Simulation summary

Compound  Case  Theory  Remark  Energy change from the stoichiometric interface relative to O2 and H2 at 0 K, uncorrected [eV per OH added]
ferroelectric o-phase (Pca21) Hf0.5Zr0.5O2 (001) layer between two grounded O-terminated IrO2 (100) contacts  8 cation planes thick, ordered alloy, rutile IrO2 strained to fit the film, abrupt single-domain model, polarization counted from cubic fluorite, with 1/2 O added and 1/2 H added for each outermost cation at its top interface, polarized away from the top interface  RPBE on r2SCAN+rVV10 geometries  not checked against measurements; the reference film became distorted at an interface; includes any change in the interface's reconstruction  -0.13